With DFT-r2SCAN, we obtain for the (100) surface plane of SmIrSb [Pnma, no. 62] (Sm termination above Sb) an E_surf of 1.2 J/m².

With DFT-r2SCAN, we obtain for the (10-11) surface of Nd(ClO4)3 [P63/m] (ending in O (out of 4 O) over O (out of ClO), O (out of ClO), Cl (out of ClO), O, Cl (out of ClO), 3 O (out of 4 O) and O) an E_surf of 0.2 J/m².

Calculations on the (110) surface of Ga2TeSe4 [I4/m] (ending in half a plane of Te over Se) with r2SCAN+rVV10 yield an E_surf of 0.4 J/m².

With DFT-r2SCAN, we obtain for the (100) surface plane of BaPt2S3 [P4_12_12, no. 92] (Pt termination above S) an E_surf of 0.9 J/m².

Calculations on the (100) surface plane of Ag3RhF6 [C2/m, no. 12] (F termination above Ag) with DFT-r2SCAN yield an E_surf of 0.4 J/m².

With r2SCAN+U, we obtain for the (110) surface plane of CuNiO2 [C2/m, no. 12] (O termination above CuNi) an E_surf of 1.8 J/m².

Calculations on the (100) surface plane of tetragonal As2O5 (O termination above O and As) with DFT-r2SCAN yield an E_surf of 0.7 J/m².

With r2SCAN+rVV10, we obtain for the (100) surface of AgGeSeS2 [C2/m] (ending in S over S and Ag) an E_surf of 0.2 J/m².

Calculations on the (110) surface plane of PrRhSi2 [Cmcm, no. 63] (Pr termination above Si) with DFT-r2SCAN yield an E_surf of 1.5 J/m².

When Ga (Cmce) is measured, the mean surface energy is 0.77 J/m² (293 K). With DFT-r2SCAN, we obtain for the (100) surface plane of Ga-I (Ga termination above Ga) an E_surf of 0.6 J/m².

With DFT-r2SCAN, we obtain for the (10-10) surface plane of NiCoAsO6 [P-31c, no. 163] (AsO2 (out of CoAsO4) termination above CoO2 (out of CoAsO4) and Ni2O4) an E_surf of 1.2 J/m².

Calculations on the (001) surface plane of Sc2InSe4 [Cmcm, no. 63] (a half-occupied layer of InSe termination above Se) with DFT-r2SCAN yield an E_surf of 0.3 J/m².

Calculations on the (100) surface of AlN [Fm-3m] (ending in AlN over AlN) with DFT-r2SCAN yield an E_surf of 1.5 J/m².

Calculations on the (010) surface of YMn2O5 [Pbam] (ending in 2 O over Y) with r2SCAN+U yield an E_surf of 2.6 J/m².

Calculations on the (110) surface plane of La3Ru4Sn13 [Pm-3n, no. 223] (a half-occupied layer of Ru2Sn termination above 3 Sn) with DFT-r2SCAN yield an E_surf of 0.9 J/m².

With r2SCAN+rVV10, we obtain for the (101) surface plane of In3SbS6 [P2_1/m, no. 11] (a half-occupied layer of Sb termination above 3 S) an E_surf of 0.3 J/m².